DFT results

the reaction Rh(acac)(CO)2* → Rh(CH3C(O)CHC(CH2)O)(CO)2* + H* on Rh(111) precovered with 6.4 CH3 per nm², 1.57 nm² cell, acac: acetylacetonate; rev-vdW-DF2 (remark: this method missed its lab check on clean surfaces' barriers; the barrier may be too high, as the path starts above the reactants' lowest state; any barrier to entering the layer is left out); ETS relative to the gas-phase reactant: -1.23 eV
reaction Ru(CH2CHCHCH2)(PhEt)* → Ru(PhEt)* + CH2CHCHCH2* on Ru(0001) precovered with 7.5 CO per nm², 1.59 nm² cell, PhEt: ethylbenzene; r²SCAN+rVV10//rev-vdW-DF2 (remark: the same calculation in rev-vdW-DF2 missed its lab check on clean surfaces' barriers; a lower path may have been missed; only an estimate, as no saddle converged); ETS relative to the gas-phase reactant: -0.35 eV
reaction Mo((CH3)3CN)2Cl2* → Mo((CH3)3CN)2Cl* + Cl* on Mo(110) precovered with 2.3 (CH3)3CN per nm², supercell area of 1.75 nm²; optB88-vdW//rev-vdW-DF2 (remark: the same calculation in rev-vdW-DF2 missed its lab check on clean surfaces' barriers; the saddle has no imaginary mode on a rigid slab); ETS relative to the gas-phase reactant: -3.45 eV
the reaction Ir(cod)(Cp)* → Ir(cyclo[CCH2CH2CHCHCH2CH2CH])(Cp)* + H* on Ir(111) precovered with 7.4 O per nm², 1.61 nm² cell, cod: 1,5-cyclooctadiene; rev-vdW-DF2 (remark: this method missed its lab check on clean surfaces' barriers; the barrier may be too high, as the path starts above the reactants' lowest state; any barrier to entering the layer is left out); ETS relative to the gas-phase reactant: -0.06 eV